Calculated properties

formula; case; functional; remark; result
dimerized Si0.5Ge0.5(100)-(2×1) with all dimer atoms singly capped by fluorine; etch step (*GeF)(*Si)2SiF + HF(g) → (*Si)2SiF2 + *GeHF (HF breaking the Si-Ge dimer bond), reacting Si initially bonded to F (1.60 Å), Si (2.35 Å), Si (2.36 Å) and Ge (2.47 Å), breaking the 2.47 Å bond, cell area 1.22 nm²; r2SCAN+rVV10; one random arrangement of the alloy; "zero-point energy term ΔZPE in the reaction barrier from the adsorbed state -0.08 eV; ΔZPE (separated reactants → TS) 0.00 eV; ΔE_ZPE of adsorption into the pre-reaction state 0.08 eV; ΔZPE of reaction, from isolated reactants to product 0.04 eV"
bare iridium(111); "reaction SiMe3(NMe2) → C5H14NSi* + H* (by C-H scission; SiMe3(NMe2) = (dimethylamino)trimethylsilane), supercell area of 1.02 nm²"; rev-vdW-DF2//r2SCAN+rVV10; not checked against measurements; reaction energy with the products still adsorbed and the surface annealed, referenced to the separated reactants -1.47 eV
reaction Ru(EtCp)(dmpd)* → Ru(EtCp)* + dmpd* on Ru(0001) precovered with 0.6 (EtCp) per nm²; 1.59 nm² cell, dmpd: 2,4-dimethylpentadienyl; RPBE//rev-vdW-DF2; "only an estimate, as no saddle converged; the clean surface's value is doubtful"; ETS(covered) − ETS(clean), both relative to the gas phase 0.39 eV
gaseous Ru(CH3)Cp(CO)2; 10 Pa in 100 Pa of N2; unimolecular rate theory on PBE0-D3(BJ); the same calculation in ωB97M-V missed its lab check on main-group rates; "log10 of the upper limit to the total single-step unimolecular decomposition rate in s⁻¹ at 100 °C -12.3; log10 of the upper limit to the total single-step unimolecular decomposition rate in s⁻¹ at 200 °C -5.7; log10 of the upper limit to the total single-step unimolecular decomposition rate in s⁻¹ at 300 °C -1.4; log10 of the upper limit to the total single-step unimolecular decomposition rate in s⁻¹ at 400 °C 1.6; T at which k_uni,max = 0.01 s⁻¹ (upper bound, all one-step unimolecular decomposition channels) 285 °C"
Si-terminated bare CoSi2(111) surface (outermost trilayer Si-Co-Si); "surface Si atom (bonded to 3 Co and 2 Si, and to N of the adsorbate; 0.1 Å above the adsorbate-free surface's top heavy atom; one of 2 alike) beside intact adsorbed Zr(NEtMe)4, surface coverage 0.91 nm⁻²"; PBEsol ΔSCF on r2SCAN+rVV10 geometries; its lab check passed, but had no case like this; "Si 2p3/2 binding energy (referenced to the Fermi level, calibrated to one measured line) 99.56 eV; Si 2p3/2 chemical shift referenced to the substrate's own Si 2p3/2 line -0.02 eV"
bare copper(111); "reaction [C5H4N]* + MoO2Cl2 → Cl* + [C5H4N]MoO2Cl* at a full inhibitor layer of pyridine (bound by pyridine → C5H4N* + ½ H2; 4.7 per nm²), supercell area of 1.48 nm²"; rev-vdW-DF2//r2SCAN+rVV10; "not checked against measurements; from a constrained structure, not a true saddle; the adsorbed precursor is ionized, so this holds only at about one per cell"; reaction barrier from the adsorbed state 1.79 eV
gas-phase electron-impact dissociative ionization TaF5(PH3) + e⁻ → F⁺ + TaF4(PH3) + 2e⁻; -; r2SCAN-D4//ωB97X-D3(BJ); not checked against measurements; thermodynamic threshold energy at 0 K 23.79 eV
gaseous HNO; name: nitroxyl; ωB97X-D3(BJ); -; "harmonic normal-mode frequency no. 1 of 3 counted from the lowest 1587 1/cm; harmonic normal-mode frequency no. 2 of 3 counted from the lowest 1731 1/cm; harmonic normal-mode frequency no. 3 of 3 counted from the lowest 2952 1/cm"
NaCl-type yttrium(III) phosphide; geometry optimized at the r²SCAN level; LAK + Boltzmann transport with a constant mean free path; "not checked against measurements; its Fermi surface is small, so slight doping could change this greatly"; "Δρ⊥/ρ0 (orbital, averaged over three axes, Bλ = 100 T·nm) 4.8 %; Δρ⊥/ρ0 (orbital, averaged over three axes, Bλ = 1000 T·nm) 210 %; ordinary (orbital) longitudinal magnetoresistance averaged over three axes at a field–mean-free-path product of 100 T nm 0.44 %; ordinary (orbital) longitudinal magnetoresistance averaged over three axes at a field–mean-free-path product of 1000 T nm 2.3 %"
nitrided SiO2/4H-SiC (polar faces); "added O atom (bonded to 1 C at 1.37 Å and 1 Si at 1.58 Å with an angle of 143°; 0.5 Å into the 4H-SiC from the interface at the C face (000-1) of 4H-SiC) at interstitial O (charge 0; 0.5 Å into the 4H-SiC from the interface at the C face (000-1) of 4H-SiC) in a stack"; PBEsol ΔSCF on HSE06 geometries; "atoms' shifts narrowly missed their lab check; one small model of the interface; a lower structure may be missing; includes this model's interface dipole"; "ΔBE(O 1s) vs. the interior mean of defect-free amorphous SiO2 -0.22 eV; initial-state part of ΔEB(O 1s) w.r.t. the mean EB of interior sites in amorphous SiO2 with the defect absent 0.61 eV; total minus initial-state O 1s BE shift, both measured from the mean line inside the amorphous SiO2 with the defect absent -0.83 eV"
w-Al0.75Sc0.25N(0001) capacitor (Ni(111) electrodes, shorted, V = 0); 8 cation layers thick, ordered alloy with minority cations in zigzag chains, fcc Ni strained to match the film, abrupt interfaces, single domain; r2SCAN+rVV10; not checked against measurements; fraction of the bulk out-of-plane polarization retained at the center of the film 101 %
isolated neutral He–Cu atom pair; lowest-energy electronic solution found, classical scattering integral over the repulsive part of the pair potential, energy as ECM; scalar-relativistic PBE0; not checked against measurements; "transport cross section at 100 eV 1.15 Å²; transport cross section at 300 eV 0.558 Å²; transport cross section at 1000 eV 0.224 Å²; transport cross section at 3000 eV 0.0810 Å²"